DFT results

formula & symmetry & system & functional & calculated E$_g$ [eV] & measured \\
\hline
orthorhombic NiCoPd$_8$Fe$_6$ & Cmmm & - & PBEsol+DMFT & 0.00 & - \\
monoclinic CuBaSbSe$_3$ & P2$_1$/m & (010) face, t$_{film}$ = 6.2 Å & HISS & 1.51 & - \\
orthorhombic InSbSe$_3$ & Cmc2$_1$ & two-dimensional crystal, layer count 1 & HSE06+D3 & 0.93 & bulk InSbSe3 (α, orthorhombic): band gap = 1.1 eV \\
InPd$_2$Hf & - & film with its surfaces parallel to the (110) planes, roughly 10 Å in thickness, outermost In sites occupied by Mg & HSE & 0.00 & - \\
monoclinic ordered Mg$_{0.2}$Cd$_{0.8}$S$_{0.6}$Te$_{0.1}$Se$_{0.3}$ & Pm & - & GGA-PBEsol & 0.66 & - \\
tetragonal Sc$_4$AsTe$_3$ & I4/mmm & (100) face, t$_{film}$ = 14.2 Å & HSE & 0.00 & - \\
monoclinic Tl$_2$CsH$_3$F$_6$ & C2/m & - & HSE & 5.36 & - \\
SrIn2I4 & C2/m & (100) surface, 12.2 Å film & HSE & 3.14 & - \\
monoclinic InPtF$_6$ & C2/m & - & HSE06+D3(BJ) & 0.00 & - \\
orthorhombic hafnium digermanide & Cmcm & (110) face, t$_{film}$ = 14.7 Å & HSE & 0.00 & bulk HfGe2 (Cmcm): band gap = 0 eV (a metal, no gap) \\
rhombohedral Cu$_2$Ni$_2$Ru & R-3m & (10-11) face, t$_{film}$ = 8.8 Å & HSE & 0.00 & - \\
Cd3Zn3S4Se2 & C2 & (100) surface, 12.1 Å film & HSE12 & 3.05 & - \\
monoclinic HgGeSe & P2$_1$/m & (100) face, t$_{film}$ = 15.7 Å & HSE & 0.00 & - \\
eta-Ti$_3$N$_2$ & - & (11-20) face, t$_{film}$ = 8.9 Å & HSE & 0.00 & - \\
monoclinic Nb$_5$Ta$_6$ & C2/m & - & HISS & 0.00 & - \\
orthorhombic Ti$_2$HfN$_2$ & Immm & (100) face, t$_{film}$ = 7.7 Å & r2SCAN+D3(BJ)-ATM+SOC & 0.00 & - \\
monoclinic Ni$_8$Pt$_2$Fe & C2/m & (100) face, t$_{film}$ = 18.5 Å & r²SCAN & 0.00 & - \\
MgLaNi2Ga2 & P-3m1 & (11-20) surface, 8.4 Å film & HSE & 0.00 & - \\
monoclinic Nb$_2$PdSe$_6$ & C2/m & - & r2SCAN-L & 0.00 & - \\
rhombohedral MoTiC$_2$ & R-3m & (10-10) face, t$_{film}$ = 3.5 Å & GGA-PBEsol & 0.00 & - \\
TiMoSe4 & Cm & sheet, 2 layers & vdW-DF3-opt2 & 0.00 & - \\
monoclinic Bi$_2$Si$_2$O$_7$ & C2/m & - & DD-r2SCANH & 4.31 & - \\
orthorhombic Ni$_2$Co$_4$WTi & Pmm2 & - & r²SCAN & 0.00 & - \\
tetragonal GaZn$_3$Ba & I4mm & (100) face, t$_{film}$ = 9.0 Å & GGA-PBEsol & 0.00 & - \\
rhombohedral Pt$_6$Y$_2$P & R-3m & (0001) face, t$_{film}$ = 5.7 Å & r²SCAN & 0.00 & - \\
tetragonal Zn$_4$Pd$_2$Y & P4$_2$/mnm & (100) face, t$_{film}$ = 11.0 Å & r²SCAN & 0.00 & - \\
monoclinic ordered Sn$_{0.125}$Ge$_{0.875}$Se & Cm & - & PBE0 & 2.14 & - \\
tetragonal Ru$_5$TiSi$_4$ & P4/mmm & - & HSE & 0.00 & - \\
Mn2ZnC & - & (11-20) film, about 8 Å thick (on the ordered crystal's own axes), with Fe for the outermost Mn & HSE & 0.00 & - \\
tetragonal Ir$_8$Rh & I4/mmm & - & GGA-PBEsol & 0.00 & - \\
orthorhombic Sn$_2$CuSr & Cmcm & (001) face, t$_{film}$ = 9.0 Å & r²SCAN & 0.00 & - \\
rhombohedral Sn$_3$S$_4$Se$_2$ & R3 & two-dimensional crystal, layer count 1 & r2SCAN+D3(BJ) & 1.57 & - \\